Simulation summary

| crystal | symmetry | case | method | remark | defect formation energy [eV] |
|---|---|---|---|---|---|
| AlIn3Sb4 | P3m1 | neutral Al self-interstitial, 32-atom cell, from the pure elements | PBEsol | doubtful | 1.09 |
| HfReSi | P31m | neutral missing Si atom (9-fold site), 27-atom cell, from the pure elements | rSCAN | doubtful: it includes the strain energy of another functional's geometry | 4.37 |
| MoSeTe | P-6m2 | neutral Mo interstitial, under -0.75% of biaxial strain in the (0001) plane, 24-atom cell, from the pure elements | LAK | doubtful: it includes the strain energy of another functional's geometry | 3.71 |
| Ga3Al3P2As4 | P3m1 | neutral P vacancy (next to 1 Al and 3 Ga), 36-atom cell, from the pure elements | PBEsol | doubtful | 3.44 |
| NbSi4W | C2/m | neutral W on the Nb site, 36-atom cell, from the pure elements | PBEsol | doubtful: it includes the strain energy of another functional's geometry | 0.51 |
| Hf3C2N | I4/mmm | neutral Hf vacancy (next to 5 C and 1 N), 30-atom cell, from the pure elements | PET-OMAD-S (machine-learned potential) | - | 7.26 |
| rhodochrosite (MnCO3) | R-3c | neutral C vacancy, 40-atom cell, from the pure elements | PBE | - | 3.34 |
| MgO3Zn2 | Pmm2 | neutral missing O atom (site 2 of 4), 24-atom cell, from the pure elements | MACE-MPA-0 (machine-learned potential) | - | 4.75 |